Simulation summary

LAK on r2SCAN geometries gives an O atom (bonded to 1 In, 1 Ga and 1 Zn; 3.59 Å from the defect) at an O vacancy holding one H (charge -1; as H on metal; the missing O was bonded to 1 In, 1 Ga and 2 Zn; nearest metals Ga at 1.9 Å, Zn at 2.4 Å, Zn at 2.5 Å, In at 2.9 Å and Ga at 3.4 Å) in amorphous InGaZnO4 (cooled at 270 K/ps) (remark: such values missed their lab check; a learned potential made the glass; it may ionize in a larger cell; metals trap two of the electrons, and in HSE06 such forms are almost never as stable as charge +1) a C_Q (e²qQ/h) of ¹⁷O of -4.30 MHz.